{"compound": "V_O–F complex near the a-Al₂O₃/bixbyite In₂O₃(001) interface", "system": "2.4 Å into the bixbyite In2O3 from interface 1", "method": "r²SCAN", "remark": "one site in one model; not checked against measurements", "binding energy (positive if bound) relative to interstitial F 7.2 Å into the bixbyite In2O3 (Fermi level at the VBM of bixbyite In2O3) [eV]": 3.04}